DFT results

compound & space group & theory & resistivity times mean free path along worst axis [×10⁻¹⁶ Ω m²] \\
\hline
Ac₄Mg₃Cd & #123 & r2SCAN meta-GGA & 25.6 \\